DFT results

When Pd replacing Ga in cubic GaAs (charge state -1) is calculated with r2SCAN meta-GGA (remark: rough, as its electronic state depends on the k-points; rough, as an atom is too loosely held to be harmonic; sensitive to a small gap between the defect's levels), the Pd self-force constant along the softest principal axis is 5.0 eV/Å², the intermediate principal value of the onsite force-constant tensor Φii of the palladium atom is 10.8 eV/Å² and the maximum principal value of the onsite force-constant tensor Φii of the palladium atom is 11.7 eV/Å².
When Pd on In's site in bixbyite In2O3 (Ia-3) (S6-symmetric In site, charge +1) is calculated with r2SCAN meta-GGA, the Pd self-force constant along the softest principal axis is 28.9 eV/Å², the intermediate principal value of the onsite force-constant tensor Φii of the palladium atom is 35.3 eV/Å² and the maximum principal value of the onsite force-constant tensor Φii of the palladium atom is 35.3 eV/Å².
We ran r2SCAN meta-GGA on a Pd substitutional in cubic diamond (C) (charge state +2) and found that its direction-independent on-site spring constant k of palladium is 39.6 eV/Å².
We ran HSE06 hybrid DFT on Pd replacing C in 4H-SiC (P63mc, no. 186) (4H, C(h) site, q = +2) (remark: from a small supercell, whose images affect the defect strongly) and found that its Pd self-force constant along the softest principal axis is 16.5 eV/Å², its intermediate principal value of the onsite force-constant tensor Φii of the palladium atom is 16.5 eV/Å² and its maximum principal value of the onsite force-constant tensor Φii of the palladium atom is 17.8 eV/Å².